First-principles data

- orthorhombic Al2MoTi (space group Imm2): r2SCAN lattice parameter along the a axis 3.507 Å, cell length b 4.187 Å, cell parameter along the c axis 8.447 Å, theoretical density 5.296 g/cm^3, average distance from each atom to its closest neighbor 2.710 Å